{"formula": "GaRuSbO₆", "sg": "P4₂nm", "xc": "r²SCAN", "modulus of the ruthenium nuclear quadrupole coupling e²Qq/h [MHz]": 203, "highest zero-field quadrupole resonance frequency of the Ru nuclei [MHz]": 60.8, "Sb-site V_zz [×10²¹ V/m²]": 5.90, "EFG asymmetry (Sb)": 0.31, "modulus of the antimony nuclear quadrupole coupling e²Qq/h [MHz]": 77.5, "highest zero-field quadrupole resonance frequency of the Sb nuclei [MHz]": 22.8}